{"compound": "YMgO2F", "space_group": "R3m", "method": "evGW0 from r2SCAN", "least direct gap by evGW0 [eV]": 6.74}
{"compound": "orthorhombic Ba₁₁SnSiAs₈", "space_group": "Iba2, orthorhombic", "method": "HSE06", "theoretical least direct gap [eV]": 0.92}
{"compound": "Ag2ZnTiSe4", "space_group": "I-42m", "method": "r²SCAN", "volume [Å³/atom]": 25.1}
{"compound": "cubic neodymium oxyhydride", "space_group": "F-43m, cubic", "method": "r2SCAN+rVV10", "remark": "4f moments left out", "magnetic moment [μB/atom]": 0.00}
{"compound": "CaMgFe3Si3N8", "space_group": "P-4", "method": "r²SCAN", "volume [Å³/atom]": 11.1}
{"compound": "monoclinic NdY₂Ta₃O₁₂", "space_group": "C2/c, monoclinic", "method": "r²SCAN", "remark": "4f moments left out", "magnetic moment [μB/atom]": 0.00}
{"compound": "rhombohedral K₃NaTa₄O₁₂", "space_group": "R3m, rhombohedral", "method": "r²SCAN", "electronic permittivity by r2SCAN": 4.81}
{"compound": "hexagonal NaMnHTe", "space_group": "P-6m2, hexagonal", "method": "r2SCAN+rVV10", "density [g/cm³]": 4.46, "cohesive energy [eV/atom]": 2.79}